crystal  space group  system  functional  tensile stress across the cleavage plane when rigidly opened by 0.15 Å [GPa]  tensile stress across the cleavage plane when rigidly opened by 0.3 Å [GPa]  tensile stress across the cleavage plane when rigidly opened by 0.45 Å [GPa]  tensile stress across the cleavage plane when rigidly opened by 0.6 Å [GPa]  tensile stress across the cleavage plane when rigidly opened by 0.8 Å [GPa]  tensile stress across the cleavage plane when rigidly opened by 1.05 Å [GPa]
BeCu  Pm-3m, #221  (110) cleavage, interlayer spacing 1.89 Å at the cut, mixed Cu/Be termination on both faces  r2SCAN meta-GGA  15.4  24.0  27.6  28.2  26.2  21.7